Simulation summary

r2SCAN meta-GGA run on orthorhombic Co2Pt (space group Immm) finished: DOS at the Fermi level = 0.98 per eV per atom
r2SCAN meta-GGA run on monoclinic RbCuTiSeS2 (space group P2_1/m) finished: average volume per atom = 23.0 Å³ per atom
r²SCAN+rVV10 run on cubic Cd3BeSe4 (space group P-43m) finished: avg. Bader vol. (Cd) = 21.7 Å3, avg. Bader vol. (Be) = 2.5 Å3, avg. Bader vol. (Se) = 33.2 Å3
r2SCAN meta-GGA run on tetragonal YPdZnGa2 (space group I-4m2) finished: Re(ε) at 633 nm = -8.4, ε2 at 633 nm = 8.7
r²SCAN+U run on trigonal TmCrTeO6 (space group P-31c) finished: Pugh's ratio B/G = 1.95, longitudinal wave velocity = 6.47 km/s, transverse speed of sound = 3.57 km/s, average speed of sound = 3.98 km/s, ΘD = 519 K, minimum lattice thermal conductivity = 1.5 W/m·K
r2SCAN meta-GGA run on Mg2Zn3Ga4 (space group Fmmm) finished: main component Vzz of the EFG tensor at Mg = 0.28 ×10²¹ V/m², (Vxx − Vyy)/Vzz at the Mg site = 0.01, magnitude of CQ(Mg) = 1.33 MHz, highest-frequency Mg NQR line = 0.400 MHz, main component Vzz of the EFG tensor at Ga = -2.76 ×10²¹ V/m², (Vxx − Vyy)/Vzz at the Ga site = 0.75
r2SCAN meta-GGA run on triclinic ZnGa2SeS3 (space group P1) finished: ΔE(VB1–VB2) = 0.05 eV
r2SCAN meta-GGA run on orthorhombic Mn2CuAl3 (space group Cmmm) (remark: metallic, and in good metals electrons carry most of the heat) finished: Pugh's ratio B/G = 1.39, longitudinal wave velocity = 6.41 km/s, transverse speed of sound = 3.88 km/s, average speed of sound = 4.29 km/s, ΘD = 536 K, minimum lattice thermal conductivity = 1.4 W/m·K
r2SCAN meta-GGA run on NaSr2ReO6 (space group P21/c) finished: 5d-projected electron count per Re site in the occupied bands = 3.8, band center ε_5d − E_VBM of occupied Re states = -4.57 eV, 2p-projected electron count per O site in the occupied bands = 5.0, band center ε_2p − E_VBM of occupied O states = -1.79 eV
r2SCAN meta-GGA run on orthorhombic Mg6AgSn5 (space group Cmmm) finished: volume-normalized absorption cross section of a small nanosphere in water (400–700 nm) = 10 μm²/μm³, volume-normalized absorption cross section of a small nanosphere in water (700–1350 nm) = 1.5 μm²/μm³
r²SCAN+rVV10 run on rhombohedral Tl2ScGaI6 (space group R3) finished: 6s-projected electron count per Tl site in the occupied bands = 2.0, band center ε_6s − E_VBM of occupied Tl states = -4.40 eV, 6p-projected electron count per Tl site in the occupied bands = 0.9, 3d-projected electron count per Sc site in the occupied bands = 1.6, 4s-projected electron count per Ga site in the occupied bands = 1.9, band center ε_4s − E_VBM of occupied Ga states = -3.40 eV
r²SCAN+rVV10 shifted to the HSE06 gap run on monoclinic CsBiSiS4 (space group P2_1/c) finished: long-wavelength index of refraction = 2.40, electronic part of the relative permittivity (εel) = 5.77, refractive index at 589 nm = 2.56, birefringence in the long-wavelength limit = 0.120, birefringence at 589 nm = 0.161, Abbe value = 11